First-principles data

r²SCAN run on ordered Cs0.5K0.5NaTe (space group P4mm, tetragonal) finished: lattice constant a = 5.211 Å, lattice constant c = 8.441 Å
r²SCAN run on intermetallic MnCo2Pb (space group Fm-3m, cubic) finished: lattice constant a = 6.082 Å, density = 11.22 g/cm³, mean distance to the nearest neighbour = 2.634 Å, mean distance from Pb to its 8 nearest neighbours = 2.634 Å
r²SCAN run on barium molybdenum oxide (BaMoO3) (space group R-3m, rhombohedral) finished: lattice constant a = 5.712 Å, lattice constant c = 6.993 Å
r²SCAN run on B3As2Sb (space group I-4m2, tetragonal), Si at the As position, substituted fraction x = 1/10 finished: lattice constant a = 3.486 Å, lattice constant c = 14.86 Å, mean distance from the doped site to its 4 nearest neighbours = 2.061 Å, change in volume per atom = -0.558 %
r²SCAN run on RhTaO4 (space group P2/c), Mn substituting for Rh, 1 in 4 finished: lattice constant a = 4.571 Å, lattice constant b = 5.644 Å, lattice constant c = 5.107 Å, mean distance from the doped site to its 6 nearest neighbours = 2.019 Å, change in volume per atom = -0.462 %
r²SCAN run on intermetallic Ta3V2Mo3 (space group Immm, orthorhombic) finished: lattice constant a = 3.180 Å, lattice constant b = 4.533 Å, lattice constant c = 17.63 Å, density = 12.19 g/cm³, mean distance to the nearest neighbour = 2.650 Å, shortest distance between two atoms = 2.546 Å
r2SCAN+D3(BJ) run on BaBi4O6Br2 (space group I4/mmm) finished: lattice constant a = 3.965 Å, lattice constant c = 32.48 Å
r²SCAN run on Pd3Al (space group P4/mbm), Si substituting for Al, 1 in 8 finished: lattice constant a = 5.370 Å, lattice constant c = 4.036 Å, mean distance from the doped site to its 8 nearest neighbours = 2.545 Å, change in volume per atom = -0.211 %
r²SCAN run on MoNbAs3 (space group C2/m) finished: lattice constant a = 13.95 Å, lattice constant b = 3.305 Å, lattice constant c = 10.05 Å
PBEsol run on iridium nickel germanide (Ir2NiGe4), (001)-oriented film, roughly 11 angstroms thick, using the ordered phase's crystallographic axes finished: lattice constant a = 3.568 Å, lattice constant b = 11.57 Å, mean distance to the nearest neighbour = 2.382 Å, height between the outermost atoms = 8.589 Å
PBEsol run on Co2NiAl3 (space group P3m1) finished: lattice constant a = 2.699 Å, lattice constant c = 11.77 Å, density = 5.763 g/cm³, mean distance to the nearest neighbour = 2.433 Å, shortest distance between two atoms = 2.411 Å
r²SCAN run on Rh2NiSn (space group Fm-3m) finished: lattice constant a = 6.140 Å; vs experiment: a = 6.136 Å (L2_1 Heusler, 293 K)
r²SCAN run on intermetallic FeRh4CuGa2 (space group P4/mmm, tetragonal) finished: lattice constant a = 4.211 Å, lattice constant c = 5.964 Å
r²SCAN run on indium monosulfide (InS) (space group Pnnm, orthorhombic), Bi at the In position, substituted fraction x = 1/16 finished: lattice constant a = 4.494 Å, lattice constant b = 11.02 Å, lattice constant c = 3.984 Å, mean distance from the doped site to its 4 nearest neighbours = 2.765 Å, change in volume per atom = -0.707 %
r²SCAN run on barium iridium nickel silicide (BaIrNiSi2) (space group I-4m2, tetragonal), Mn at the Ir position, substituted fraction x = 1/5 finished: lattice constant a = 3.946 Å, lattice constant c = 12.81 Å, mean distance from the doped site to its 4 nearest neighbours = 2.245 Å, change in volume per atom = -1.155 %
r²SCAN run on ordered Cd0.5Hg0.25Zn0.25S (space group Pmm2, orthorhombic) finished: lattice constant a = 4.053 Å, lattice constant b = 8.165 Å, lattice constant c = 5.783 Å
r²SCAN run on zirconium titanium niobium nitride (ZrTi4NbN6) (space group P3m1, trigonal) finished: lattice constant a = 3.051 Å, lattice constant c = 15.05 Å
r²SCAN run on AlInGa2PSb3 (space group Pm), Zn substituting for Ga (next to 2 P and 2 Sb), 1 in 8 finished: lattice constant a = 7.400 Å, lattice constant b = 4.263 Å, lattice constant c = 7.521 Å, mean distance from the doped site to its 4 nearest neighbours = 2.584 Å, change in volume per atom = -0.770 %
r²SCAN run on intermetallic Mg3Y3Pt2Al (space group P31m, trigonal) finished: lattice constant a = 7.484 Å, lattice constant c = 4.080 Å
r²SCAN run on intermetallic PdAl2 (space group Fm-3m, cubic), Sn at the Pd position, substituted fraction x = 1/16 finished: lattice constant a = 5.935 Å, mean distance from the doped site to its 8 nearest neighbours = 2.784 Å, change in volume per atom = 1.671 %
HSE06 run on B-niobia (space group C2/c, monoclinic), Zr at the Nb position, substituted fraction x = 1/8 finished: lattice constant a = 12.86 Å, lattice constant b = 4.932 Å, lattice constant c = 5.623 Å, mean distance from the doped site to its 6 nearest neighbours = 2.096 Å, change in volume per atom = 2.754 %
r²SCAN run on sodium calcium indium phosphide (Na3Ca3InP4) (space group P63mc, hexagonal), Sn at the In position, substituted fraction x = 1/4 finished: lattice constant a = 9.374 Å, lattice constant c = 7.087 Å, mean distance from the doped site to its 4 nearest neighbours = 2.530 Å, change in volume per atom = 0.169 %
r2SCAN+D3(BJ) run on manganese cobalt oxide (MnCoO4) (space group C2/m, monoclinic), Cr at the Mn position, substituted fraction x = 1/6 finished: lattice constant a = 10.13 Å, lattice constant b = 2.833 Å, lattice constant c = 4.873 Å, mean distance from the doped site to its 6 nearest neighbours = 1.905 Å, change in volume per atom = -0.146 %
HSE06 run on scandium aluminum oxide (Sc3AlO6) (space group Cmc21, orthorhombic), S at the O position (site 2 of 4), doped with 8.33% sulfur finished: lattice constant a = 8.458 Å, lattice constant b = 10.83 Å, lattice constant c = 5.116 Å, mean distance from the doped site to its nearest neighbour = 2.168 Å, change in volume per atom = 8.026 %
r²SCAN run on intermetallic Ca2Cu4Zn3Al (space group P-4m2, tetragonal), Ga at the Al position, substituted fraction x = 1/4 finished: lattice constant a = 4.106 Å, lattice constant c = 10.30 Å, mean distance from the doped site to its 8 nearest neighbours = 2.704 Å, change in volume per atom = 0.002 %
r²SCAN run on YRuGa3 (space group Pm-3m) finished: lattice constant a = 6.389 Å
r²SCAN run on potassium gold germanide (K4Au7Ge2) (space group R-3m, rhombohedral), Ga at the Ge position, substituted fraction x = 1/4 finished: lattice constant a = 6.508 Å, lattice constant c = 28.13 Å, mean distance from the doped site to its 4 nearest neighbours = 2.476 Å, change in volume per atom = 0.331 %
r²SCAN run on Ruddlesden–Popper Sr3Ti2O7, Ni at the Ti position, substituted fraction x = 1/4 finished: lattice constant a = 3.866 Å, lattice constant c = 20.30 Å, mean distance from the doped site to its 6 nearest neighbours = 1.902 Å, change in volume per atom = -2.553 %
r2SCAN+rVV10 run on Ge2Bi2Te5 (space group R3m, rhombohedral), In at the Ge position (site 2 of 2), substituted fraction x = 1/8 finished: lattice constant a = 4.272 Å, lattice constant c = 54.31 Å, mean distance from the doped site to its 3 nearest neighbours = 2.961 Å, change in volume per atom = 0.437 %
PBEsol run on BaAg2SnS3Te (space group P1, triclinic) finished: lattice constant a = 6.379 Å, lattice constant b = 6.386 Å, lattice constant c = 6.695 Å, density = 5.482 g/cm³, mean distance to the nearest neighbour = 2.554 Å, mean distance from S to its 2 nearest neighbours = 2.445 Å
r²SCAN run on Mo2GaC MAX phase (space group P63/mmc, hexagonal), Sn at the Ga position, substituted fraction x = 1/8 finished: lattice constant a = 3.077 Å, lattice constant c = 13.12 Å, mean distance from the doped site to its 12 nearest neighbours = 2.954 Å, change in volume per atom = 1.539 %
r²SCAN run on CuIn2PSe2 (space group I-4m2, tetragonal), Zn at the Cu position, substituted fraction x = 1/5 finished: lattice constant a = 4.181 Å, lattice constant c = 17.46 Å, mean distance from the doped site to its 4 nearest neighbours = 2.482 Å, change in volume per atom = 1.851 %